DFT results

r²SCAN+rVV10 gives a surface Si atom (bonded to 3 Co and 3 Si, and to Cl of the adsorbate; 0.2 Å below the adsorbate-free surface's top heavy atom) beside reacted ClF3 (split into Cl (on Si) and 3 × F (on Si)) on clean CoSi$_2$(111) surface with Si–Co–Si trilayer termination (adsorbate coverage of 0.91 per nm²) (remark: other products may be lower) a shortest Si–Co bond length of 2.37 angstrom, a longest Si–Co bond length of 2.38 angstrom, a d$_{min}$(Si–Si) of 2.50 angstrom, a longest Si–Si bond length of 2.55 angstrom and an interatomic distance of the Si-Cl bond (substrate to adsorbate) of 2.06 angstrom. rev-vdW-DF2 predicts that the loss of one H atom from adsorbed CHCHCHCHCHCO to the Rh(111) surface, leaving CCHCHCHCHCO* and H* has a d$_{TS}$(C-H), breaking bond of 1.58 angstrom, a magnitude of the imaginary frequency at the transition state in the rigid-slab approximation of 780 cm-1, a q$_{Bader}$(ads) at the TS of -0.71 e and a ΔE$_{ZPE}$‡ for the forward reaction of -0.13 eV. RPBE//rev-vdW-DF2 gives the reaction CH$_2$C(C)C(C)CHO* + O* → CH$_2$C(C)C(C)CO* + OH* on the Ru(0001) surface a transition-state energy relative to the separately adsorbed reactants of 1.75 eV. DD-RSH-CAM gives a Ca-for-Ti substitution (Ca$_{Ti}$) in rutile titanium dioxide in P4$_2$/mnm a ZPL (e⁻ capture at q = -1) of 3.19 eV, an E$_{rel}$ (e⁻ capture at q = -1) of 1.56 eV, an average phonon energy for electron capture in charge state -1 of 60 meV, a lower bound on the Huang–Rhys factor S for electron capture in charge state -1 of 26.0, a classical barrier for electron capture by multiphonon emission at a center of charge -1 of 0.43 eV and a peak photon energy emitted if electron capture by the -1 charge state is radiative of 1.63 eV. rev-vdW-DF2 predicts that the reaction SiHBr2* → SiBr2* + H* on Si-terminated ZrSi2(021) (axes c < a < b) has a d$_{TS}$(Si-H), breaking bond of 1.99 angstrom, a magnitude of the imaginary frequency at the transition state in the rigid-slab approximation of 564 cm-1, a q$_{Bader}$(ads) at the TS of -0.72 e and a ΔE$_{ZPE}$‡ for the forward reaction of -0.10 eV. BEEF-vdW on rescaled rev-vdW-DF2 geometries gives H in place of one Al atom 4.7 Å below the Al-terminated θ-CuAl2(001) surface (H sits at the side of the vacancy, whose formation is included) (remark: the same calculation in rev-vdW-DF2 missed its lab check on pure metals) a substitution energy (H taken from gaseous ½ H2, Al returned to solid Al) of 1.47 eV. DFT (LDA) predicts that ZrO$_2$ with the monoclinic P21/c structure and 12.5% cationic substitution by Ce (Zr$_{28}$Ce$_4$O$_{64}$ SQS supercell, one configuration, matched to the polar phase's (001) plane at 0% biaxial strain, own lowest-energy orientation) (remark: not checked against measurements) has a calculated E$_g$ (counting any defect levels) of 2.26 eV. DFT-r2SCAN predicts that Ir on Ti's site in rock-salt TiC in Fm-3m (remark: not checked against measurements) has an isotropic elastic dipole (positive for lattice expansion) of -1.1 eV. RPBE//rev-vdW-DF2 predicts that CH$_2$OH* → CH$_2$* + OH* on Hf/N-terminated HfN(100) (remark: not checked against measurements; the program warned about an electronic state) has an energy of reaction with all species adsorbed separately of -1.24 eV. transition-state theory with Eckart tunneling on r²SCAN-D4//ωB97X-D3(BJ) gives gas-phase abstraction from RhCl(CO)$_2$ by atomic hydrogen to form Rh(CO)$_2$ and HCl (remark: not checked against measurements; in ωB97M-V at 300 °C it's limited by collisions, so only an upper bound; part of the path wasn't followed, so the barrier may be higher; overstated, as the saddle lies below the reactants) a decadic logarithm of the reaction rate constant in cm³ per molecule per second at 100 °C in the high-pressure limit of -8.7, a decadic logarithm of the reaction rate constant in cm³ per molecule per second at 200 °C in the high-pressure limit of -8.6, a decadic logarithm of the reaction rate constant in cm³ per molecule per second at 300 °C in the high-pressure limit of -8.6 and a decadic logarithm of the reaction rate constant in cm³ per molecule per second at 400 °C in the high-pressure limit of -8.5. PBEsol ΔSCF on r²SCAN+rVV10 geometries predicts that a C atom (bonded to O and 2 C, and to Co of the surface; one of 2 alike) of intact adsorbed acetylacetone (enol) on bare Co(0001) (coverage 1.19 per nm²) (remark: its lab check passed, but had no case like this) has a C 1s core-level binding energy relative to E$_F$ (calibrated against one experimental peak) of 285.56 eV. scalar-relativistic r²SCAN gives a single gas-phase pair of neutral Br and Y atoms (Φ = V/V$_C$, with V$_C$ the bare-nucleus Coulomb repulsion, lowest electronic state found) (remark: not checked against measurements) a screening function φ(2.2 Å) of -0.000396. r²SCAN+rVV10 gives a free-standing (110) film of 16 cation layers cut from zinc blende (F-43m) AlN (indexed on a 4.4 × 4.4 × 4.4 Å cell, bare) (remark: not checked against measurements; the k-mesh can miss a band edge) an ionisation potential averaged over the two faces of 5.87 eV, a mean electron affinity of the two faces of 2.58 eV and a calculated E$_g$ (counting any surface states) of 3.28 eV. RPBE on r²SCAN geometries predicts that a neutral C monovacancy (V$_{C}$) in tungsten carbide (WC) in P-6m2 (remark: not checked against measurements) has a formation energy relative to diamond of 2.40 eV. rev-vdW-DF2 gives solid Zr(C7H7)(C5H4Me) (C7H7 has SMILES C1=CC=C[CH-]C=C1) (molecular crystal in the P21/c structure, primitive cell of 4 formula units) a mean r(Zr–C) of 2.412 angstrom, an intermolecular d$_{min}$(C···H) of 2.58 angstrom, a shortest nonbonded H...H distance between molecules of 2.18 angstrom and a shortest nonbonded C...C distance between molecules of 3.51 angstrom. HSE06-D3(BJ)//r²SCAN+rVV10 gives the reaction N-H* + Ru(EtCp)2 → N-Ru(EtCp)* + EtCpH (Ru(EtCp)2 = bis(ethylcyclopentadienyl)ruthenium) on amorphous Si$_3$N$_4$, surface groups: 4.3 NH$_2$/nm² + 4.3 NH/nm² (supercell area of 1.16 nm²) (remark: r2SCAN+rVV10 missed its lab check on barriers; a higher saddle may lie on the way; a lower path may exist; crowded by its periodic images; its edge-sharing tetrahedra may be unusually reactive; one patch of a glass that a learned potential made; the slab has a lower form) an activation energy from the adsorbed state of 2.73 eV. DFT-HSE06 predicts that a Zn monovacancy (V$_{Zn}$) in zinc oxide (ZnO) (charge -1, spin 1/2, about Cs symmetry, nucleus: Zn with 4 O at 1.96 to 1.98 Å, 4.82 Å from the atom with the most spin, mean of 2 alike) (remark: the isotropic part lacks core polarization) has a ⁶⁷Zn A-tensor principal value closest to zero of -1.05 MHz, a ⁶⁷Zn HFC tensor eigenvalue of intermediate magnitude of -1.86 MHz and a principal component of A(⁶⁷Zn) with the largest absolute value of -2.04 MHz. DFT-r2SCAN predicts that O at an interstitial site (O$_{i}$) in titanium trialuminide (TiAl$_3$) in I4/mmm (most favorable position, O surrounded by 3 Al and 2 Ti atoms, supplied by H$_2$O decomposition with H$_2$ evolution) (remark: not checked against measurements) has a heat of solution without zero-point correction of 0.23 eV and a zero-point-corrected energy of solution ΔE$_{sol}$ of -0.01 eV. DD-PBE0 predicts that fluorine incorporated in place of oxygen in an amorphous In-Zn-O network (In-to-Zn ratio of 1 to 2) (host O site with Zn/In/In/Zn neighbours originally at 2.02/2.09/2.13/2.22 Å) (remark: a learned potential made the glass; not checked against measurements; one site in one model; may include the glass's own relaxation; the ion has left its site, so it's more like an interstitial near a neutral vacancy) has a (+1/−1) thermodynamic transition level below the conduction band edge of 0.09 eV. r²SCAN-D4/SMD//B3LYP-D4 with no outer waters gives the aqueous equilibrium [Ga(H2O)6]³⁺ + C2H3O3⁻ ⇌ [Ga(C2H3O3)(H2O)4]²⁺ + 2 H2O (ligand, in any protonation state: glycolate) (remark: the same calculation in ωB97M-V/SMD missed its lab check; the method's mean absolute error on like measurements is 8.8 log units) a common logarithm of the equilibrium binding constant at 25 °C of 11.6. ωB97M-V//ωB97X-D3(BJ) gives the gas-phase dissociation ZrCpMe2⁺ → ZrMe2⁺ + Cp (remark: not checked against measurements) an energy of dissociation at 0 K of 4.81 eV. harmonic transition-state theory on optB88-vdW//rev-vdW-DF2 gives CH$_2$C* → CHC* + H* on Si-terminated TiSi(210) (b < c < a) (remark: the same calculation in rev-vdW-DF2 missed its lab check on barriers) a log₁₀ of the forward rate constant k$_f$ (s⁻¹) at 200 °C of 2.6, a log₁₀ of the forward rate constant k$_f$ (s⁻¹) at 300 °C of 4.4, a log₁₀ of the forward rate constant k$_f$ (s⁻¹) at 400 °C of 5.7 and a log10 of the backward rate constant in site⁻¹ s⁻¹ at 300 °C and unit coverages of 7.1. DFT-r2SCAN gives an O atom (bonded to 3 Ga and 1 Zn; to 1 In and 2 Ga without the defect; 2.58 Å from the defect) at an O vacancy holding two H (charge 0; as two H on metals; the missing O was bonded to 1 In, 1 Ga and 2 Zn; nearest metals Zn at 1.9 Å, Ga at 1.9 Å, Zn at 2.2 Å, In at 2.8 Å and Ga at 3.4 Å) in amorphous In-Ga-Zn oxide (In:Ga:Zn = 3:1:2) (remark: such values missed their lab check; a learned potential made the glass) a ¹⁷O quadrupole coupling constant (C_Q) of 3.65 MHz and an electric field gradient asymmetry parameter of 0.80. transition-state theory on rev-vdW-DF2//r²SCAN+rVV10 predicts that the reaction F* + H* → HF(g) (recombinative desorption) at neighbouring atoms of two dimers in one row (Si-F and Si-H) on clean Si(001)-(2×1) apart from the reaction site (surface supercell of 2.36 nm²) (remark: r2SCAN+rVV10 missed its lab check on barriers; the products lie above the transition state) has a log10 of the rate coefficient for crossing the barrier, in s⁻¹, at 400 °C of -4.9, a log10 of the rate coefficient for crossing the barrier, in s⁻¹, at 600 °C of -0.8, a log10 of the rate coefficient for crossing the barrier, in s⁻¹, at 800 °C of 1.8 and a log10 of the rate coefficient for crossing the barrier, in s⁻¹, at 1000 °C of 3.6.